First-principles data

rev-vdW-DF2 gives monoclinic MgVI4 (P2/m) a bulk modulus B of 20 GPa.
PET-OMat-S (machine-learned potential) predicts that tetragonal Pt4CoNi (P4/nmm) has a volume of 14.1 A^3/atom.
rev-vdW-DF2 predicts that orthorhombic SeOH2 (Pca21) (at 6 gigapascals) has a volume of 9.9 A^3/atom.
r²SCAN gives trigonal Nb2C (P-3m1) a volume of 14.1 A^3/atom.
r²SCAN predicts that tetragonal Ba3Tb2O5Cl2 (I4/mmm) (biaxial ε∥ = -1.2%, (110) plane) has a magnetic moment of 1.00 μB per atom.
MACE-MPA-0 (machine-learned potential) gives tetragonal Zr2MnIr2RuAl2 (P-4m2) (remark: without LO-TO splitting) a highest-frequency Γ mode without LO–TO splitting of 311 cm⁻¹.
GGA-PBEsol predicts that trigonal Cu2GaAlO4 (P-3m1) (biaxial ε∥ = +1.6%, (0001) plane) (remark: doubtful) has a half-trace of the in-plane stress tensor (compression negative) of 4.446 GPa.
DD-r2SCANH gives trigonal Sr2BO3Br (P321) a calculated electronic band gap of 5.62 eV.